First-principles data

r2SCAN+rVV10 predicts that MnTe3 (space group #14) has a theoretical band gap energy Eg of the free-standing monolayer of 0.00 eV.

DFT-HSE06 gives CmI3 (space group R-3) a theoretical band gap energy Eg of the free-standing monolayer of 4.03 eV.

DFT-HSE06 gives TaMoS4 (space group #8) a theoretical band gap energy Eg of the free-standing monolayer of 0.69 eV.

DFT-HSE06 predicts that SiP2 (space group #55) has a theoretical band gap energy Eg of the free-standing monolayer of 2.24 eV.

DFT-HSE06 gives In2Te2S (space group #12) a theoretical band gap energy Eg of the free-standing monolayer of 2.10 eV.

DFT-HSE06 gives C24H16Cd2N18 (space group #2) a theoretical band gap energy Eg of the free-standing monolayer of 2.60 eV.

r2SCAN+U+rVV10 predicts that Ca3VCl8 (space group #166) has a theoretical band gap energy Eg of the free-standing monolayer of 3.42 eV.

DFT-HSE06 gives HfSnCl6 (space group #163) a theoretical band gap energy Eg of the free-standing monolayer of 4.34 eV.

DFT-HSE06 gives Cs2ThBr8 (space group C2/m) a theoretical band gap energy Eg of the free-standing monolayer of 3.47 eV.

DFT-HSE06 predicts that PdCl2 (space group #14) has a theoretical band gap energy Eg of the free-standing monolayer of 2.53 eV.

DFT-HSE06 predicts that SnSeS (space group P63mc) has a theoretical band gap energy Eg of the free-standing monolayer of 1.73 eV.

DFT-HSE06 gives C8H6AgN3O2 (space group #14) a theoretical band gap energy Eg of the free-standing monolayer of 3.54 eV.